{"formula": "CoSi2", "sg": "Fm-3m", "case": "fluorite-type structure, in shear on (110) along [1-10], other stresses relaxed", "xc": "r²SCAN", "remark": "past the first instability in r2SCAN", "length of the most stretched Si–Si bond at 21% shear strain [Å]": 3.005, "length of the most stretched Si–Si bond at 24.5% shear strain [Å]": 3.071, "length of the most stretched Si–Si bond at 28% shear strain [Å]": 3.138, "length of the most stretched Si–Si bond at 31.5% shear strain [Å]": 3.204, "length of the most stretched Si–Si bond at 35% shear strain [Å]": 3.269, "length of the most stretched Si–Si bond at 38.5% shear strain [Å]": 3.334}